Simulation summary

r2SCAN-D4//ωB97X-D3(BJ) gives the gas-phase dissociative electron attachment e⁻ + SiCl3(NHtBu) → SiCl2(NHtBu) + Cl⁻ (remark: not checked against measurements) a thermodynamic threshold (T = 0 K) of 1.05 eV.

B2GP-PLYP-D3(BJ)//ωB97X-D3(BJ) gives the gas-phase EI fragmentation pathway CF3CHFCF3 + e⁻ → CF3CHFCF2 + F⁺ + 2e⁻ (parent molecule: 1,1,1,2,3,3,3-heptafluoropropane) (remark: this method's mean absolute error is over its lab check's limit) a thermodynamic threshold (T = 0 K) of 22.55 eV.

PBE0-D3(BJ)//ωB97X-D3(BJ) predicts that the dissociative attachment process e + SnH3Cl → H + SnH2Cl⁻ in the gas phase (remark: not checked against measurements) has a thermodynamic threshold (T = 0 K) of 0.54 eV.

PBE0-D3(BJ)//ωB97X-D3(BJ) predicts that the gas-phase ion-pair formation e⁻ + TeEtF → TeF⁻ + C2H5⁺ + e⁻ (remark: not checked against measurements) has a thermodynamic threshold (T = 0 K) of 8.28 eV.

B2GP-PLYP-D3(BJ)//ωB97X-D3(BJ) predicts that the dissociative attachment process e + FeBr(CO) → Br + Fe(CO)⁻ in the gas phase (remark: not checked against measurements) has a thermodynamic threshold (T = 0 K) of 3.65 eV.

B2GP-PLYP-D3(BJ)//ωB97X-D3(BJ) predicts that the gas-phase dissociative electron attachment e⁻ + CH2=NH → CH2⁻ + NH (parent molecule: methanimine) (remark: not checked against measurements) has a thermodynamic threshold (T = 0 K) of 6.05 eV.

r2SCAN-D4//ωB97X-D3(BJ) gives the gas-phase dissociative electron attachment e⁻ + ZnH(NMe2) → Zn(NMe2)⁻ + H (remark: not checked against measurements) a thermodynamic threshold (T = 0 K) of 2.05 eV.

PBE0-D3(BJ)//ωB97X-D3(BJ) predicts that the gas-phase dissociative electron attachment e⁻ + NiF(dmap) → Ni(dmap) + F⁻ (dmap: 1-dimethylamino-2-propoxo) (remark: not checked against measurements) has a thermodynamic threshold (T = 0 K) of 2.05 eV.

PBE0-D3(BJ)//ωB97X-D3(BJ) gives the gas-phase dissociative electron attachment e⁻ + GaMe3(AsH3) → GaMe3⁻ + AsH3 (remark: not checked against measurements) a thermodynamic threshold (T = 0 K) of 0.39 eV.

B2GP-PLYP-D3(BJ)//ωB97X-D3(BJ) predicts that the gas-phase dissociative ionization e⁻ + W(CO)5 → W(CO)4 + CO⁺ + 2 e⁻ (remark: not checked against measurements) has a thermodynamic threshold (T = 0 K) of 16.02 eV.

CCSD(T)//ωB97X-D3(BJ) gives electron-impact ion-pair formation from gas-phase SnFBr2 giving SnFBr⁺ and Br⁻ (remark: not checked against measurements) a thermodynamic threshold (T = 0 K) of 8.11 eV.

r2SCAN-D4//ωB97X-D3(BJ) gives the process BaF(g) + e⁻ → Ba⁺(g) + F(g) + 2e⁻ (remark: not checked against measurements) a thermodynamic threshold (T = 0 K) of 11.28 eV.

B2GP-PLYP-D3(BJ)//ωB97X-D3(BJ) predicts that the gas-phase dissociative ionization e⁻ + PFCl2 → PFCl + Cl⁺ + 2 e⁻ (remark: not checked against measurements) has a thermodynamic threshold (T = 0 K) of 16.26 eV.

B2GP-PLYP-D3(BJ)//ωB97X-D3(BJ) gives the gas-phase dissociative electron attachment e⁻ + ScH(vinyl)2 → ScH(vinyl)⁻ + C2H3 (remark: not checked against measurements) a thermodynamic threshold (T = 0 K) of 3.13 eV.

r2SCAN-D4//ωB97X-D3(BJ) predicts that the gas-phase EI fragmentation pathway SiFClI + e⁻ → SiFCl + I⁺ + 2e⁻ (remark: not checked against measurements) has a thermodynamic threshold (T = 0 K) of 12.01 eV.

B2GP-PLYP-D3(BJ)//ωB97X-D3(BJ) predicts that Cl⁻ production by DEA to gas-phase AlCl(NCO) with Al(NCO) as the neutral fragment (remark: not checked against measurements) has a thermodynamic threshold (T = 0 K) of -0.45 eV.

B2GP-PLYP-D3(BJ)//ωB97X-D3(BJ) predicts that the gas-phase dissociative electron attachment e⁻ + Ru(acac)2 → Ru(acac)⁻ + acac (acac: acetylacetonato) (remark: not checked against measurements) has a thermodynamic threshold (T = 0 K) of 4.00 eV.

CCSD(T)//ωB97X-D3(BJ) gives the dissociative attachment process e + SiCl3(OSiH3) → Cl + SiCl2(OSiH3)⁻ in the gas phase (remark: not checked against measurements) a thermodynamic threshold (T = 0 K) of 2.16 eV.

CCSD(T)//ωB97X-D3(BJ) predicts that the gas-phase dissociative electron attachment e⁻ + SnF2I → SnFI⁻ + F (remark: not checked against measurements) has a thermodynamic threshold (T = 0 K) of 1.42 eV.

r2SCAN-D4//ωB97X-D3(BJ) predicts that the gas-phase dipolar dissociation e⁻ + AlCl2(NH3) → AlCl2⁻ + NH3⁺ + e⁻ (remark: not checked against measurements) has a thermodynamic threshold (T = 0 K) of 9.05 eV.

r2SCAN-D4//ωB97X-D3(BJ) gives the gas-phase dissociative electron attachment e⁻ + Ru(C4H6)(CO)3 → Ru(CO)3⁻ + 1,3-C4H6 (ligand: butadiene) (remark: not checked against measurements) a thermodynamic threshold (T = 0 K) of 0.75 eV.

ωB97M-V//ωB97X-D3(BJ) gives the gas-phase dissociative electron attachment e⁻ + CHF2CHF → CHF2CF⁻ + H (parent molecule: 1,2,2-trifluoroethyl radical) (remark: not checked against measurements) a thermodynamic threshold (T = 0 K) of 2.55 eV.

r2SCAN-D4//ωB97X-D3(BJ) predicts that the dissociative attachment process e + GeF(OH)2 → F + Ge(OH)2⁻ in the gas phase (remark: not checked against measurements) has a thermodynamic threshold (T = 0 K) of 3.12 eV.

CCSD(T)//ωB97X-D3(BJ) gives the gas-phase dissociative ionization e⁻ + GaMe2I → GaMe2 + I⁺ + 2 e⁻ (remark: not checked against measurements) a thermodynamic threshold (T = 0 K) of 13.67 eV.

B2GP-PLYP-D3(BJ)//ωB97X-D3(BJ) gives the gas-phase dissociative ionization e⁻ + WFCl5 → WCl5⁺ + F + 2 e⁻ (remark: not checked against measurements) a thermodynamic threshold (T = 0 K) of 12.27 eV.

ωB97M-V//ωB97X-D3(BJ) gives Cl⁻ production by DEA to gas-phase InCl2(OH) with InCl(OH) as the neutral fragment (remark: not checked against measurements) a thermodynamic threshold (T = 0 K) of 0.15 eV.

ωB97M-V//ωB97X-D3(BJ) predicts that the gas-phase dissociative ionization e⁻ + InMe(NiPr2) → In(NiPr2) + CH3⁺ + 2 e⁻ (remark: not checked against measurements) has a thermodynamic threshold (T = 0 K) of 10.51 eV.

B2GP-PLYP-D3(BJ)//ωB97X-D3(BJ) predicts that the gas-phase dissociative electron attachment e⁻ + AlH2(iBu) → AlH2 + iBu⁻ (remark: not checked against measurements) has a thermodynamic threshold (T = 0 K) of 3.27 eV.

CCSD(T)//ωB97X-D3(BJ) predicts that the gas-phase EI fragmentation pathway PCl2(NCO) + e⁻ → PCl(NCO) + Cl⁺ + 2e⁻ (remark: not checked against measurements) has a thermodynamic threshold (T = 0 K) of 16.15 eV.

PBE0-D3(BJ)//ωB97X-D3(BJ) gives the gas-phase dissociative electron attachment e⁻ + Ni(MeCp)(OH) → Ni(MeCp) + OH⁻ (remark: not checked against measurements) a thermodynamic threshold (T = 0 K) of 2.52 eV.

ωB97M-V//ωB97X-D3(BJ) gives the SiCl3⁺ + InCl2 + 2e⁻ fragmentation channel of gas-phase In(SiCl3)Cl2 under electron impact (remark: not checked against measurements) a thermodynamic threshold (T = 0 K) of 10.33 eV.

CCSD(T)//ωB97X-D3(BJ) gives the gas-phase dissociative electron attachment e⁻ + AlMe → Al + CH3⁻ (remark: not checked against measurements) a thermodynamic threshold (T = 0 K) of 2.99 eV.